formula & symmetry & system & theory & remark & result \\
\hline
Mg3ZnO4 & C2/m & +1% biaxial strain in the (001) plane & GGA-PBE & - & cell length a 10.11 Å; b-axis length 3.052 Å; lattice parameter c 5.201 Å; mass density 4.257 g cm⁻³; nearest-neighbor distance averaged over all atoms 2.115 Å; shortest bond length from Mg to its first coordination sphere 2.106 Å \\
WCu$_{2}$S$_{2}$Se$_{2}$ & No. 42 & P = 6 GPa & GW (G0W0@PBEsol) & - & calculated direct band gap 1.723 eV \\
Pd$_{2}$PSb$_{2}$I & No. 4 & - & PET-OMat-S (machine-learned potential) & - & average volume per atom 22.8 A^3/atom \\
VCs$_{2}$O$_{3}$F & No. 62 & - & PBE+U & - & average volume per atom 23.7 A^3/atom \\
BaSrHf2O6 & Imm2 & at 5 GPa & GGA-PBEsol & - & orientationally averaged electronic relative permittivity ε$_{r}$,∞ 4.639; directionally averaged long-wavelength refractive index 2.154 \\
Sn$_{2}$Mg$_{4}$SiGeN$_{8}$ & No. 1 & - & GGA-PBEsol & doubtful & directionally averaged hole effective mass (harmonic mean) 0.618 m_0 \\
ZrHfSe$_{4}$ & - & two-dimensional crystal, uniaxial ΔL/L$_{0}$ = +1.2% along the in-plane direction orthogonal to a shortest lattice vector & HSEsol & - & calculated direct band gap 1.070 eV \\
nickel monoaluminide & No. 164 & constrained to the TiAl lattice & GGA-PBEsol & - & basal-plane resistivity scaling figure of merit (ρ$_{0λ}$) 10.54 10⁻¹⁶ Ω m²; (ρλ)_c 9.180 10⁻¹⁶ Ω m² \\